## Mn2Co21B6 (No. 225)
r2SCAN+rVV10 results
density of states within about 0.4 eV of the Fermi level: 0.932 states/eV per atom
spin polarisation near the Fermi level: -53.73 %
largest spin moment on one atom: 3.542 μB

## TiNbAu (P4/nmm)
BEEF-vdW results
density of states within about 0.4 eV of the Fermi level: 0.920 states/eV per atom

## SnGe11 (No. 146), neutral Ge vacancy defect (VGe) (site 4 of 7), periodic cell with 48 atoms
BEEF-vdW results
density of states within about 0.4 eV of the Fermi level: 0.170 states/eV per atom

## V6PtGa (Pm-3)
r2SCAN+D3(BJ)-ATM results
density of states within about 0.4 eV of the Fermi level: 1.117 states/eV per atom

## La3CeCu2O8 (No. 38)
r²SCAN results
remark: doubtful
density of states within about 0.4 eV of the Fermi level: 0.370 states/eV per atom

## Ba2AgAuSb2 (No. 187), Ge dopant on a Sb site (GeSb) (next to 3 Ag), 1 in every 8 substituted
r²SCAN results
density of states within about 0.4 eV of the Fermi level: 0.227 states/eV per atom

## FePt2Ni (P4/mmm), Cd substituting for Ni, 25% Cd
OFR2 results
density of states within about 0.4 eV of the Fermi level: 0.810 states/eV per atom
spin polarisation near the Fermi level: -56.90 %
net spin moment of the cell: 18.12 μB
largest spin moment on one atom: 3.234 μB

## Zr3Pd2Zn (No. 99), Au dopant on a Pd site (AuPd) (13-fold site), 1 in every 8 substituted
LDA results
density of states within about 0.4 eV of the Fermi level: 0.780 states/eV per atom